{"compound": "zero-bias junction of FE Hf0.5Zr0.5O2(001) (Pca2_1) with Nb-terminated NbN(111) on both sides", "system": "8 cation planes thick, ordered alloy, rock-salt NbN strained to fit the film, abrupt single-domain model, polarization counted from cubic fluorite, polarized from bottom to top, with one O moved from the film's outermost layer into the electrode at the bottom interface, one per 79 Å², neutral cell, planes counted from the interface that the polarization points away from", "method": "r²SCAN+rVV10", "remark": "not checked against measurements; an electrode reconstructed; the defect may be spread over several sites", "energy shift of the bands in cation layer 7 upon defect formation (EF set to zero) [eV]": -0.01, "energy shift of the bands in cation layer 8 upon defect formation (EF set to zero) [eV]": -0.01}
{"compound": "a shorted capacitor of wurtzite Al0.67Sc0.33N (0001) between Ti-ended TiN(111) electrodes", "system": "8 cation planes thick, ordered alloy with zigzag chains of the rarer cation, rock-salt TiN strained to fit the film, abrupt single-domain model, polarized from bottom to top, with one added H atom in the layer of cation plane 2 from the bottom, one per 55 Å², neutral cell, planes counted from the interface that the polarization points away from", "method": "r²SCAN+rVV10", "remark": "not checked against measurements; the electrode is strained by up to 5.6%", "energy shift of the bands in cation layer 7 upon defect formation (EF set to zero) [eV]": -0.09, "energy shift of the bands in cation layer 8 upon defect formation (EF set to zero) [eV]": -0.04}
{"compound": "IrAl(110)/w-AlN(0001)/IrAl(110) heterostructure under short-circuit boundary conditions", "system": "8 cation planes thick, CsCl-type IrAl strained to fit the film, abrupt single-domain model, polarized from bottom to top, with one N moved from the film's outermost layer into the electrode at the bottom interface, one per 83 Å², neutral cell, planes counted from the interface that the polarization points away from", "method": "r²SCAN+rVV10", "remark": "not checked against measurements; the electrode is strained by up to 5.8%; an electrode reconstructed; the defect may be spread over several sites", "energy shift of the bands in cation layer 7 upon defect formation (EF set to zero) [eV]": -0.05}
{"compound": "zero-bias junction of FE ZrO2(001) (Pca2_1) with O-terminated IrO2(100) on both sides", "system": "8 cation planes thick, rutile IrO2 strained to fit the film, single domain, polarization counted from cubic fluorite, polarized from bottom to top, with one O moved from the film's outermost layer into the electrode at the top interface, one per 80 Å², neutral cell, planes counted from the interface that the polarization points away from", "method": "r²SCAN+rVV10", "remark": "not checked against measurements; an electrode reconstructed; the film didn't stay uniform, so its phase and any polarization are only the starting ones", "energy shift of the bands in cation layer 7 upon defect formation (EF set to zero) [eV]": -0.18, "energy shift of the bands in cation layer 8 upon defect formation (EF set to zero) [eV]": -0.04}
{"compound": "short-circuited RuAl(110)/ZrO2(001)/RuAl(110) capacitor with a ferroelectric Pca2_1 film", "system": "8 cation planes thick, CsCl-type RuAl strained to fit the film, abrupt single-domain model, polarization counted from cubic fluorite, polarized from bottom to top, with one O moved from the film's outermost layer into the electrode at the bottom interface, one per 80 Å², neutral cell, planes counted from the interface that the polarization points away from", "method": "r²SCAN+rVV10", "remark": "not checked against measurements", "energy shift of the bands in cation layer 7 upon defect formation (EF set to zero) [eV]": -0.01, "energy shift of the bands in cation layer 8 upon defect formation (EF set to zero) [eV]": 0.00}